Calculated properties

## Ba3Ge2Si2 (space group Immm)
PET-OMat-S (machine-learned potential) results
bulk modulus: 32 GPa

## YTiZr6Cu4 (space group I4mm)
MACE-MPA-0 (machine-learned potential) results
bulk modulus: 94 GPa

## Al2PAs (space group R-3m), using the Ga2PAs cell parameters
r²SCAN results
bulk modulus: 86 GPa

## MgLa4Ag2Zn (space group R-3m)
PET-OMat-S (machine-learned potential) results
bulk modulus: 44 GPa